[rev-vdW-DF2//r2SCAN+rVV10] clean TiN(100) surface, reaction RuCp2 → C10H9Ru* + H* (by C-H scission, with the H going to the surface's N; RuCp2 = bis(cyclopentadienyl)ruthenium) at a full inhibitor layer of trimethoxy(propyl)silane (bound by Si(nPr)(OMe)3 → SiC5H13O2* + CH3O*; 1.7 per nm²), supercell area of 1.78 nm² (remark: not checked against measurements): apparent barrier (transition state vs. separated reactants) = 1.72 eV, activation energy from the adsorbed state = 2.09 eV, ΔE_TS = E_TS(with inhibitor) − E_TS(without inhibitor), best site on each surface = 1.30 eV, ΔE_r for forming the adsorbed products from the non-interacting reactants = 1.53 eV
[rev-vdW-DF2//r2SCAN+rVV10] amorphous Ta2O5 with 4.7×10¹⁴ OH/cm², reaction O-H* + HfCl4 → O-HfCl3* + HCl at a full inhibitor layer of trimethoxy(propyl)silane (bound by Si(nPr)(OMe)3 + H* → SiC5H13O2* + CH4O; 1.6 per nm²), less one molecule per cell,, supercell area of 1.27 nm² (remark: not checked against measurements; one patch of a glass that a learned potential made; the slab has a lower form): apparent barrier (transition state vs. separated reactants) = -0.97 eV, activation energy from the adsorbed state = 0.56 eV, ΔE_TS = E_TS(with inhibitor) − E_TS(without inhibitor), best site on each surface = 0.16 eV, energy of the separated products relative to the separated reactants = -1.39 eV
[r2SCAN+rVV10] amorphous SiOₓ with x = 1.5 (modelled as Si44O66), reaction Si-Si + NH3 → Si-NH2 + H-Si of one molecule with one Si-Si bond, lowest found in a search over such bonds (remark: barely checked against measurements; the glass is a bond-switching model; probably about 0.2 eV too low, to judge by coupled cluster on molecules): reaction barrier measured from the free molecule and the empty glass = 0.92 eV
[optB88-vdW//r2SCAN+rVV10] amorphous Al2O3 with 7.2×10¹⁴ OH/cm², reaction O-H* + HfCl4 → O-HfCl3* + HCl at a full inhibitor layer of acetylacetone (enol) (bound by Hacac + OH* → C5H7O2* + H2O; 3.6 per nm²), supercell area of 1.11 nm² (remark: not checked against measurements; one patch of a glass that a learned potential made; the slab has a lower form): apparent barrier (transition state vs. separated reactants) = 0.64 eV, activation energy from the adsorbed state = 2.33 eV, ΔE_TS = E_TS(with inhibitor) − E_TS(without inhibitor), best site on each surface = 2.16 eV, ΔE_r for forming the adsorbed products from the non-interacting reactants = 0.44 eV, energy of the separated products relative to the separated reactants = 0.31 eV
[optB88-vdW//r2SCAN+rVV10] clean Cu(111) surface, reaction [CH3O3S]* + HfCp(NMe2)3 → NMe2* + [CH3O3S]Hf(C5H5)(NMe2)2* (HfCp(NMe2)3 = (cyclopentadienyl)tris(dimethylamido)hafnium) at a full inhibitor layer of methanesulfonic acid (bound by MeSO3H → CH3SO3* + ½ H2; 5.4 per nm²), less one molecule per cell,, supercell area of 1.48 nm² (remark: not checked against measurements; an unconfirmed saddle; the reference layer relaxed to a lower form): apparent barrier (transition state vs. separated reactants) = 0.57 eV, activation energy from the adsorbed state = 1.63 eV
[optB88-vdW//r2SCAN+rVV10] amorphous Si3N4 with surface densities of 4.3 NH2 and 4.3 NH per nm², reaction Ru(tmm)(CO)3 → Ru(tmm)(CO)2* + CO (Ru(tmm)(CO)3 = tricarbonyl(trimethylenemethane)ruthenium) at a full inhibitor layer of 1,2,4-triazole (bound by triazole + NH2* → C2H2N3* + NH3; 3.4 per nm²), less one molecule per cell,, supercell area of 1.16 nm² (remark: not checked against measurements; its edge-sharing tetrahedra may be unusually reactive; one patch of a glass that a learned potential made; the slab has a lower form): apparent barrier (transition state vs. separated reactants) = 0.95 eV, activation energy from the adsorbed state = 1.91 eV, ΔE_TS = E_TS(with inhibitor) − E_TS(without inhibitor), best site on each surface = 0.24 eV, ΔE_r for forming the adsorbed products from the non-interacting reactants = 0.29 eV, energy of the separated products relative to the separated reactants = 0.59 eV
[r2SCAN+rVV10] clean Ru(0001) surface, reaction Ru(chd)(CO)3 → Ru(chd)(CO)2* + CO* (Ru(chd)(CO)3 = tricarbonyl(1,3-cyclohexadiene)ruthenium) at a full inhibitor layer of aniline (bound by aniline → C6H6N* + ½ H2; 1.9 per nm²), supercell area of 1.57 nm² (remark: not checked against measurements; from a constrained structure, not a true saddle): apparent barrier (transition state vs. separated reactants) = -4.00 eV, ΔE_TS = E_TS(with inhibitor) − E_TS(without inhibitor), best site on each surface = 0.06 eV
[PBE0-D3(BJ) on r2SCAN+rVV10 geometries] C96H54 model of a-C:H at 36 at% H, reaction C=C + HF → C(F)-CH of one molecule with one C=C bond, at one 1.35 Å bond picked for a low transition state, with the attacked C bonded to 3 C, and the double bond's other C to 3 C at angles of 109° and 115° to the bond (remark: barely checked against measurements; the glass is a bond-switching model; probably about 0.2 eV too low, to judge by coupled cluster on molecules): reaction barrier measured from the free molecule and the empty glass = 0.96 eV, transition-state energy above the molecule's lowest state beside the bond = 1.31 eV